{"compound": "elemental silicon", "system": "substitutional aluminum dopant, charge -1, no free-carrier scattering, 1e20 defects/cm³", "method": "r²SCAN + T-matrix and Boltzmann transport", "remark": "this method missed its lab check on dopants that give free carriers", "mean phonon-defect scattering rate from the force-constant change alone (1 THz) [ns⁻¹]": 0.018, "mean phonon-defect scattering rate from the force-constant change alone (1.5 THz) [ns⁻¹]": 0.094, "mean phonon-defect scattering rate from the force-constant change alone (2 THz) [ns⁻¹]": 0.33, "mean phonon-defect scattering rate from the force-constant change alone (3 THz) [ns⁻¹]": 3.4, "mean phonon-defect scattering rate from the force-constant change alone (4 THz) [ns⁻¹]": 43, "mean phonon-defect scattering rate from the force-constant change alone (6 THz) [ns⁻¹]": 35}
{"compound": "isolated neutral Al–Fe diatomic system", "system": "lowest electronic state found, relative to the separate atoms", "method": "scalar-relativistic r²SCAN", "remark": "not checked against measurements", "interaction energy (0.45 Å apart) [eV]": 926.5, "interaction energy (0.5 Å apart) [eV]": 682.8, "interaction energy (0.6 Å apart) [eV]": 397.2, "interaction energy (0.7 Å apart) [eV]": 245.8, "interaction energy (0.8 Å apart) [eV]": 151.8, "interaction energy (0.9 Å apart) [eV]": 91.67}
{"compound": "single Mo adatom at a close-packed Mo(110) step with Mg occupying half of the edge sites in alternation", "method": "r²SCAN+rVV10", "remark": "the adatom is metastable, as it's lower once it enters or rearranges the surface; the slab's magnetism may be an artefact; the added element's arrangement is assumed", "distance to the nearest Mo atom (at the step's foot) [Å]": 2.42, "Bader charge (at the step's foot) [e]": -0.35, "magnitude of its Hirshfeld spin moment (at the step's foot) [μB]": 0.02}
{"compound": "HBr on rutile TiO2(110) with a chlorinated surface of 2.6 terminal and 2.6 bridging Cl per nm²", "system": "coverage 0.87 per nm², reacted: split into Br (on Ti) and H (on O), 1 Br-H bond opened", "method": "HSE06-D3//r²SCAN+rVV10", "remark": "not checked against measurements; depends on the slab's thickness; other products may be lower", "reactive adsorption energy from the gas (negative if exothermic) [eV]": -1.25}
{"compound": "P at the (10-13)[1-210] symmetric tilt grain boundary in hcp Ru", "system": "substituting for Ru, 2.25 solute atoms per nm²", "method": "DFT (r2SCAN)", "shortest P-Ru distance [Å]": 2.36, "Bader charge of the P solute [e]": -0.26, "expansion normal to the boundary, relative to the clean one [Å]": -0.06}
{"compound": "gamma-TiCu", "space_group": "P4/nmm", "method": "DFT (r2SCAN)", "remark": "not checked against measurements", "Fermi surface area summed over both spins [Å⁻²]": 27.2, "mean Fermi velocity [×10⁵ m/s]": 4.27, "density of states at the Fermi level [states/(eV atom)]": 0.591}
{"compound": "gas-phase reaction LaI3 + H2O → LaI2(OH) + HI", "method": "transition-state theory on ωB97M(2)//PBE0-D3(BJ)", "remark": "not checked against measurements; the saddle lies below the separated products; the reactants first form a complex; the barrier from the reactants' complex may be much higher", "log10 of the rate per molecule in s⁻¹ under 100 Pa of the co-reactant (200 °C)": 4.0, "log10 of the rate per molecule in s⁻¹ under 100 Pa of the co-reactant (300 °C)": 4.2, "log10 of the rate per molecule in s⁻¹ under 100 Pa of the co-reactant (400 °C)": 4.2}
{"compound": "zincblende Si0.5Ge0.5", "space_group": "F-43m", "system": "platinum at the silicon position, an ordered alloy, in its lowest form at each charge", "method": "hybrid DFT (HSE06)", "remark": "the same atoms are lower as another defect; the spin is unsure; not checked against measurements", "lowest principal value of the elastic dipole (positive if it expands the crystal) (charge 0) [eV]": -4.1, "middle principal value of the elastic dipole (positive if it expands the crystal) (charge 0) [eV]": -4.1, "highest principal value of the elastic dipole (positive if it expands the crystal) (charge 0) [eV]": 9.2}
{"compound": "NH3* → NH2* + H* step on the Si-terminated IrSi(011) slab (axes b < a < c)", "method": "harmonic transition-state theory on optB88-vdW//rev-vdW-DF2", "remark": "the same calculation in rev-vdW-DF2 missed its lab check on barriers", "log10 of the forward rate constant in s⁻¹ (200 °C)": 6.1, "log10 of the forward rate constant in s⁻¹ (300 °C)": 7.2, "log10 of the forward rate constant in s⁻¹ (400 °C)": 8.0, "log10 of the backward rate constant in s⁻¹ (300 °C, per site at unit coverages)": 5.5, "log10 of the reaction probability per collision from the gas (300 °C)": 0.0}
{"compound": "gas-phase reaction GeMe3(dmae) → GeMe3 + dmae", "system": "dmae: 2-dimethylaminoethoxo", "method": "CCSD(T)//PBE0-D3(BJ)", "remark": "not checked against measurements", "bond dissociation enthalpy at 298 K [kJ/mol]": 404.1}
{"compound": "gaseous CuCl(vtms)", "system": "name: chloro(vinyltrimethylsilane)copper", "method": "ωB97M-V//ωB97X-D3(BJ)", "Cl 3p share of the orbital emptied by vertical ionization [%]": 56, "Cu 3d share of the orbital emptied by vertical ionization [%]": 41, "root-mean-square radius of the orbital emptied by vertical ionization [Å]": 1.6}
{"compound": "gas-phase SiH3 elimination from GeH(SiH3)⁻ yielding GeH⁻", "method": "ωB97M-V//ωB97X-D3(BJ)", "remark": "not checked against measurements", "dissociation energy at 0 K [eV]": 2.90}
{"compound": "the gas-phase reaction OsCp2 + HF → OsCpF + CpH", "method": "ωB97M(2)//PBE0-D3(BJ)", "remark": "not checked against measurements; the saddle lies below the separated products; the barrier from the reactants' complex may be much higher", "activation enthalpy at 298 K (one step, from separated reactants) [kJ/mol]": 207.1}
{"compound": "gas-phase reaction GeCl3(OtBu) → GeCl3 + OtBu", "method": "a collision-limit estimate on r²SCAN-D4//PBE0-D3(BJ)", "remark": "not checked against measurements", "log10 of an upper bound on the high-pressure rate constant in s⁻¹ (200 °C)": -16.9, "log10 of an upper bound on the high-pressure rate constant in s⁻¹ (300 °C)": -10.5, "log10 of an upper bound on the high-pressure rate constant in s⁻¹ (400 °C)": -6.0}
{"compound": "gas-phase dissociation AcOnBu → nBu + OAc", "system": "parent molecule: butyl acetate", "method": "B2GP-PLYP-D3(BJ)//ωB97X-D3(BJ)", "remark": "not checked against measurements", "bond dissociation energy at 0 K [eV]": 3.70}
{"compound": "the reaction Rh(CH2CHCH)(CO)2* → Rh(CO)2* + CH2CHCH* on Al/Rh-terminated RhAl(110)", "method": "rev-vdW-DF2", "remark": "the saddle has no imaginary mode on a rigid slab", "Rh-C distance in the transition state (breaking bond) [Å]": 2.90, "net Bader charge on the adsorbate in the transition state [e]": -1.70, "zero-point correction to the forward barrier [eV]": -0.07}
{"compound": "AlH3Cl on the Al/Co-terminated (110) surface of CoAl", "method": "optB88-vdW//rev-vdW-DF2", "remark": "the same calculation in rev-vdW-DF2 missed its lab check", "formation energy (against Al(s), HCl(g) and H2(g)) [eV]": -3.68}
{"compound": "Hf(NH)I2(ads) → Hf(NH)I(ads) + I(ads) on HfN(100) with mixed Hf/N termination", "method": "harmonic transition-state theory on rev-vdW-DF2", "remark": "this method missed its lab check on barriers; the program warned about an electronic state", "log10 of the forward rate constant in s⁻¹ (200 °C)": 9.6, "log10 of the forward rate constant in s⁻¹ (300 °C)": 10.1, "log10 of the forward rate constant in s⁻¹ (400 °C)": 10.5, "log10 of the backward rate constant in s⁻¹ (300 °C, per site at unit coverages)": 9.6}
{"compound": "Σ17 (410)[001] symmetric tilt grain boundary in rock-salt ZrN", "method": "LDA + Landauer transport", "remark": "the same calculation in r2SCAN missed its lab check on pure metals' clean boundaries; its magnetic state is unsure", "specific resistance [fΩ m²]": 1.19, "mean electron reflection probability [%]": 56.2, "Landauer conductance per area [×10¹⁵ S/m²]": 0.4705}
{"compound": "SiH2(NHtBu)2 adsorbed on amorphous SiO2 with 4.1 Si-CH3 per nm²", "system": "coverage 0.69 per nm², intact", "method": "r²SCAN+rVV10", "remark": "one small patch, and a learned potential made the glass", "shortest hydrogen bond (N-H···O, from the adsorbate's H to the acceptor) [Å]": 2.17}
{"compound": "amorphous InGaZnO4 of low density (5.24 g/cm³)", "system": "O atom (neighbours Ga at 1.80 Å (which has 3 O), Zn at 1.94 Å (4 O), Zn at 1.95 Å (4 O); 2.91 Å from the defect) at an O vacancy holding one H (charge +1; as H on metal; the missing O was bonded to 2 Ga and 1 Zn; nearest metals Ga at 1.7 Å, Ga at 1.8 Å, Zn at 3.4 Å, Ga at 3.9 Å and In at 3.9 Å)", "method": "HSE06 ΔSCF on r²SCAN geometries", "remark": "not checked against measurements; a learned potential made the glass; without the cell's charged background, about 0.2 eV higher per unit of positive charge", "core-level O 1s binding-energy shift (relative to its element's mean in the defect-free film) [eV]": -0.38}
{"compound": "gaseous BH(NH3)", "system": "name: amminehydridoboron", "method": "ωB97X-D3(BJ)", "remark": "a ground state's spin is unsure", "B-H distance (center to ligand) [Å]": 1.229, "B-N distance [Å]": 1.680, "H-B-N angle [degrees]": 98}
{"compound": "tin triphosphide", "space_group": "R-3m", "system": "r2SCAN structure", "method": "r²SCAN+SOC + Boltzmann transport with a constant mean free path", "remark": "the same calculation in r2SCAN missed its lab check", "ordinary weak-field Hall coefficient at 295 K (negative if electron-like) (field along a) [×10⁻¹⁰ m³/C]": -3.21, "ordinary weak-field Hall coefficient at 295 K (negative if electron-like) (field along c) [×10⁻¹⁰ m³/C]": -0.427, "ordinary weak-field Hall coefficient at 295 K (negative if electron-like) (averaged over directions) [×10⁻¹⁰ m³/C]": -2.28}
{"compound": "amorphous Ga2O3", "system": "Ga atom (bonded to 4 O; 3.22 Å from the defect) at interstitial H (charge -1; as H on metal; nearest metals Ga at 1.5 Å, Ga at 3.0 Å, Ga at 3.1 Å, Ga at 3.1 Å and Ga at 3.2 Å)", "method": "HSE06 on r²SCAN geometries", "remark": "such values missed their lab check; a learned potential made the glass; usually not the lowest form at this charge", "quadrupole coupling C_Q of ⁷¹Ga [MHz]": 29.7}
{"compound": "polar orthorhombic (Pca21) Hf0.5Zr0.5O2 with Gd on 6.25% of the cation sites and compensating vacancies on 1.56% of the O sites", "system": "clamped to the polar phase's (111) plane at +3% biaxial strain, in its own lowest orientation, one quasi-random Hf15Zr15Gd2O63 cell", "method": "DFT (r2SCAN)", "remark": "not checked against measurements", "shortest edge of the pseudocubic cell [Å]": 5.144, "middle edge of the pseudocubic cell [Å]": 5.151, "longest edge of the pseudocubic cell [Å]": 5.348}
{"compound": "electron-induced heterolytic cleavage SiCl2(NCO) → SiCl(NCO)⁺ + Cl⁻ in the gas phase", "method": "B2GP-PLYP-D3(BJ)//ωB97X-D3(BJ)", "remark": "not checked against measurements", "thermochemical threshold energy at 0 K [eV]": 8.62}
{"compound": "Co(CH3N(CH3)CH2CHN(CH3)CH3)Cl adsorbed on Co(0001)", "method": "rev-vdW-DF2", "shortest bond from adsorbate Co to surface Co [Å]": 2.20, "shortest bond from adsorbate N to surface Co [Å]": 2.10, "shortest bond from adsorbate C to surface Co [Å]": 2.04, "shortest bond from adsorbate H to surface Co [Å]": 1.82, "shortest bond from adsorbate Cl to surface Co [Å]": 2.35, "longest C-N bond length within the adsorbate [Å]": 1.50}
{"compound": "nickel monoaluminide", "space_group": "Pm-3m", "system": "isolated 1.82 nm thick (110) slab, 9 atomic layers, with 8.6 H atoms/nm² adsorbed in an ordered layer on the top face, 300 K, current along [1-10]", "method": "RPBE on rescaled r²SCAN geometries", "remark": "not checked against measurements", "ballistic conductance per width (Fermi level shifted by -0.2 eV) [G₀/nm]": 16.3, "ballistic conductance per width (Fermi level shifted by -0.1 eV) [G₀/nm]": 16.3, "ballistic conductance per width (Fermi level shifted by +0.1 eV) [G₀/nm]": 17.0, "ballistic conductance per width (Fermi level shifted by +0.2 eV) [G₀/nm]": 17.5}
{"compound": "AlCpI2 adsorbed on Al/Sc-terminated Al3Sc(111)", "method": "rev-vdW-DF2", "zero-point energy change on adsorption [eV]": -0.04, "net Bader charge on the adsorbate [e]": -1.01, "work function change on adsorption (one adsorbate per 1.16 nm²) [eV]": -0.05, "highest harmonic wavenumber of the adsorbate [cm-1]": 3130}
{"compound": "Si_Ni substitutional defect at the (011) twin boundary of MnP-type NiSi", "system": "1.51 solute atoms per nm²", "method": "DFT (r2SCAN)", "remark": "not checked against measurements", "segregation energy from the same sort of site in bulk NiSi (negative if bound) (most stable site) [eV]": -0.37}
{"compound": "aluminum(III) oxide", "space_group": "R-3c", "system": "(10-10) face, corundum-type structure, 12.4 Å slab, relaxed in the 1×1 cell, cut between atomic planes 1.15 Å apart, with O outermost on both sides, for the Al atom 0.53 Å below the outermost atom", "method": "DFT (r2SCAN)", "remark": "may depend on the slab's thickness", "outward displacement from the bulk site [Å]": -0.27, "lateral displacement from the bulk site [Å]": 0.13, "Bader charge [e]": 2.46, "shortest Al-O distance [Å]": 1.719}
{"compound": "the gas-phase reaction Sn(OMe)4 + H2O → Sn(OH)(OMe)3 + MeOH", "method": "ωB97M(2)//PBE0-D3(BJ)", "remark": "not checked against measurements; the saddle lies below the separated products; the reactants first form a complex; the barrier from the reactants' complex may be much higher", "activation enthalpy at 298 K (one step, from separated reactants) [kJ/mol]": -13.5}